DFT results

[GLLB-SC] Sr5N2Se2 in C2/m: hole mass (harmonic mean over directions) = 2.036 m_e
[DFT-PBEsol] hcp Ni in #194, (11-20) slab, 4.9 Å thick film: calculated band gap = 0.00 eV [lab value: bulk Ni (Fm-3m): band gap = 0 eV (a metal, no gap)]